formula, system, method, remark, result
the reaction RuH(PF3)2* → RuH(PF3)* + PF3* on Ru(0001), -, harmonic transition-state theory on rev-vdW-DF2, this method missed its lab check on barriers; a bond is so stretched that an adsorbate may be little more than its pieces; a ligand is bound by another atom than usual, "log10 of the forward rate constant in s⁻¹ (200 °C) 12.7; log10 of the forward rate constant in s⁻¹ (300 °C) 12.8; log10 of the forward rate constant in s⁻¹ (400 °C) 12.8; log10 of the backward rate constant in s⁻¹ (300 °C, per site at unit coverages) 9.1"
reaction MoCp(CO)2(NO)* → Mo(cyclo[CCHCHCHCH])(CO)2(NO)* + H* on Mo(110) precovered with 1.1 (Cp) per nm², lateral cell area: 1.75 nm², harmonic transition-state theory on optB88-vdW//rev-vdW-DF2, "the same calculation in rev-vdW-DF2 missed its lab check on clean surfaces' barriers; it may split as it lands; the barrier may be too high, as the path starts above the reactants' lowest state; may be too fast, as any rise to the separated fragments isn't counted", log10 of the forward rate constant in s⁻¹ (200 °C) -9.9; log10 of the forward rate constant in s⁻¹ (300 °C) -6.0; log10 of the forward rate constant in s⁻¹ (400 °C) -3.2